At the r2SCAN level, SiN2 in Pa-3 shows a frequency of the strongest IR mode of 634 cm⁻¹, an absolute infrared intensity of the most intense band of 2328 km/mol, a ΣI_IR of 2852 km/mol and a maximum polar LO phonon wavenumber of 912 cm⁻¹.

At the r2SCAN level, trigonal LaZrSbO6 in P-31c, #163 shows a frequency of the strongest IR mode of 415 cm⁻¹, an absolute infrared intensity of the most intense band of 2832 km/mol, a ΣI_IR of 8560 km/mol and a maximum polar LO phonon wavenumber of 691 cm⁻¹.

At the r2SCAN+U+rVV10 and HSE06 level, beta-TiBr3 shows a frequency of the strongest IR mode of 200 cm⁻¹, an absolute infrared intensity of the most intense band of 500 km/mol, a ΣI_IR of 772 km/mol and a maximum polar LO phonon wavenumber of 316 cm⁻¹.

According to r2SCAN+U+rVV10 and HSE06, triclinic NH4FeBr3 in P1, #1 has a frequency of the strongest IR mode of 3268 cm⁻¹, an absolute infrared intensity of the most intense band of 687 km/mol, a ΣI_IR of 5106 km/mol and a maximum polar LO phonon wavenumber of 3447 cm⁻¹.

According to r2SCAN+U and HSE06, rhombohedral ZnCoF6 in R-3, #148 has a frequency of the strongest IR mode of 615 cm⁻¹, an absolute infrared intensity of the most intense band of 1152 km/mol, a ΣI_IR of 2347 km/mol and a maximum polar LO phonon wavenumber of 702 cm⁻¹.

At the r2SCAN+rVV10 and r2SCAN level, InGa2As3 in Cc shows a frequency of the strongest IR mode of 255 cm⁻¹, an absolute infrared intensity of the most intense band of 211 km/mol, a ΣI_IR of 1195 km/mol and a maximum polar LO phonon wavenumber of 279 cm⁻¹.

At the r2SCAN level, BaSnF6 in Fm-3m shows a frequency of the strongest IR mode of 546 cm⁻¹, an absolute infrared intensity of the most intense band of 1322 km/mol, a ΣI_IR of 1802 km/mol and a maximum polar LO phonon wavenumber of 607 cm⁻¹.

At the r2SCAN+U and HSE06 level, orthorhombic BaFe3(PO4)3 in Imma, #74 shows a frequency of the strongest IR mode of 888 cm⁻¹, an absolute infrared intensity of the most intense band of 2481 km/mol, a ΣI_IR of 15148 km/mol and a maximum polar LO phonon wavenumber of 1172 cm⁻¹.